{"formula": "polar orthorhombic (Pca21) Hf0.75Zr0.25O2 with Ti on 6.25% of the cation sites", "case": "stress-free, one quasi-random Hf23Zr7Ti2O64 cell, uniform polarization reversal through the tetragonal structure", "xc": "DFT (LDA)", "remark": "not checked against measurements", "polarization reversal barrier [meV per formula unit]": 65.7, "end-point energy difference of the switching path (final minus initial) at fixed dopant arrangement [meV per formula unit]": 1.5, "half the switched polarization along c [μC/cm²]": 57.4}
{"formula": "magnesium- and silicon-codoped wurtzite Al0.75Sc0.25N, with 2.08% and 2.08% of cation sites occupied, respectively", "case": "fully relaxed, one Al34Sc12SiMgN48 SQS, lowest unconstrained polarization switching pathway found for 48 f.u.", "xc": "DFT (LDA)", "remark": "not checked against measurements", "polarization reversal barrier [meV per formula unit]": 74.0}
{"formula": "wurtzite AlN with Ga on 4.17% of the cation sites and Y on 4.17% of the cation sites", "case": "stress-free, one quasi-random Al44Ga2Y2N48 cell, uniform polarization reversal through the layered hexagonal structure", "xc": "DFT-PBEsol", "remark": "not checked against measurements", "polarization reversal barrier [meV per formula unit]": 201.0, "end-point energy difference of the switching path (final minus initial) at fixed dopant arrangement [meV per formula unit]": 0.8}
{"formula": "magnesium- and silicon-codoped wurtzite GaN, with 8.33% and 8.33% of cation sites occupied, respectively", "case": "(0001) film, -2% biaxial strain, one Ga40Mg4Si4N48 SQS, lowest-barrier unconstrained switching path found, 48 f.u.", "xc": "DFT-PBEsol", "remark": "not checked against measurements", "polarization reversal barrier [meV per formula unit]": 108.1}
{"formula": "polar orthorhombic (Pca21) ZrO2 with Si on 3.12% of the cation sites and Ti on 3.12% of the cation sites", "case": "stress-free, one quasi-random Zr30SiTiO64 cell, uniform polarization reversal with the polar and spacer layers swapping roles", "xc": "HSE06 on r²SCAN+rVV10 geometries", "remark": "not checked against measurements; the polar phase is strongly distorted; the path passes a structure below both polar states", "polarization reversal barrier [meV per formula unit]": 2.1}
{"formula": "hexagonal wurtzite AlN with a cation-site Ti fraction of 8.33% and an anion-site C fraction of 8.33%", "case": "zero stress, single Al44Ti4C4N44 SQS, homogeneous polarization switching via the nonpolar h-BN-like phase", "xc": "DFT-PBEsol", "remark": "not checked against measurements", "polarization reversal barrier [meV per formula unit]": 141.2, "end-point energy difference of the switching path (final minus initial) at fixed dopant arrangement [meV per formula unit]": 7.1, "half the switched polarization along c [μC/cm²]": 130.5}
{"formula": "zinc- and silicon-codoped wurtzite AlN, with 16.7% and 16.7% of cation sites occupied, respectively", "case": "-2% biaxially strained (0001) film, disorder represented by a single Al32Zn8Si8N48 SQS, concerted polarization flip through the flat-layered hexagonal structure", "xc": "DFT (LDA)", "remark": "not checked against measurements", "polarization reversal barrier [meV per formula unit]": 621.0, "end-point energy difference of the switching path (final minus initial) at fixed dopant arrangement [meV per formula unit]": 0.5, "half the switched polarization along c [μC/cm²]": 149.6}
{"formula": "polar orthorhombic (Pca21) HfO2 with Sc on 12.5% of the cation sites and compensating vacancies on 3.12% of the O sites", "case": "(111) film at +2% biaxial strain, one quasi-random Hf28Sc4O62 cell, uniform polarization reversal through the tetragonal structure", "xc": "DFT-PBEsol", "remark": "not checked against measurements; the tetragonal structure is distorted", "polarization reversal barrier [meV per formula unit]": 37.7, "end-point energy difference of the switching path (final minus initial) at fixed dopant arrangement [meV per formula unit]": 15.7, "half the switched polarization along c [μC/cm²]": 42.4}